With HSE, we obtain for hydrogen hopping between interstitial positions in cubic diamond (carbon) (path: the lowest for long-range travel, charge +1) (remark: the same calculation in r2SCAN missed its lab check) a lowest principal value of the saddle's elastic dipole less the ground state's orientation average (positive if it expands the crystal) of -4.2 eV, a middle principal value of the saddle's elastic dipole less the ground state's orientation average (positive if it expands the crystal) of -2.2 eV and a highest principal value of the saddle's elastic dipole less the ground state's orientation average (positive if it expands the crystal) of 0.0 eV.
Calculations on Na migration by the interstitial mechanism in cubic Y2O3 [Ia-3] (path: the lowest for long-range travel, charge +1) with r²SCAN (remark: a rival form or path lies close; not checked against measurements) yield a lowest principal value of the saddle's elastic dipole less the ground state's orientation average (positive if it expands the crystal) of -3.2 eV, a middle principal value of the saddle's elastic dipole less the ground state's orientation average (positive if it expands the crystal) of 6.3 eV and a highest principal value of the saddle's elastic dipole less the ground state's orientation average (positive if it expands the crystal) of 7.2 eV.
Calculations on manganese hopping between interstitial positions in wurtzite aluminium nitride (path: the lowest for long-range travel within one plane, charge +2) with GGA-PBEsol (remark: the supercell may bias an open shell's anisotropy; not checked against measurements) yield a lowest principal value of the saddle's elastic dipole less the ground state's orientation average (positive if it expands the crystal) of -1.6 eV, a middle principal value of the saddle's elastic dipole less the ground state's orientation average (positive if it expands the crystal) of -0.9 eV and a highest principal value of the saddle's elastic dipole less the ground state's orientation average (positive if it expands the crystal) of 10.3 eV.
With GGA-PBEsol, we obtain for manganese hopping between interstitial positions in sinoite (disilicon dinitride oxide) (path: the lowest for long-range travel along one line, charge +2) (remark: the supercell may bias an open shell's anisotropy; not checked against measurements) a lowest principal value of the saddle's elastic dipole less the ground state's orientation average (positive if it expands the crystal) of 2.4 eV, a middle principal value of the saddle's elastic dipole less the ground state's orientation average (positive if it expands the crystal) of 5.8 eV and a highest principal value of the saddle's elastic dipole less the ground state's orientation average (positive if it expands the crystal) of 12.1 eV.